First-principles data

HSE06 hybrid DFT predicts that S_O in alpha-quartz germanium oxide (charge +1, spin 1/2, about C1 symmetry, nucleus: S with 2 Ge at 2.26 to 2.28 Å, part of the defect and with the most spin) (remark: a lower, rearranged state exists) has a quadrupole coupling eQVzz/h of ³³S of -28.2 MHz, a field-gradient asymmetry η of 0.68, a net spin on the atom (in its Voronoi cell) of 0.835 electrons, a net s spin on the atom (in its PAW sphere) of 0.017 electrons, a net p spin on the atom (in its PAW sphere) of 0.518 electrons and a net d spin on the atom (in its PAW sphere) of 0.002 electrons. r2SCAN on HSE06 geometries gives V_C–S_C in 4H-carborundum (space group P63mc) (4H polytype, charge +1, spin 1/2, on the hexagonal site of C and the quasi-cubic site of C, about Cs symmetry, nucleus: S with 4 Si at 2.15 to 2.44 Å, part of the defect, 3.48 Å from the atom with the most spin) a quadrupole coupling eQVzz/h of ³³S of 7.66 MHz and a net spin on the atom (in its Voronoi cell) of -0.002 electrons.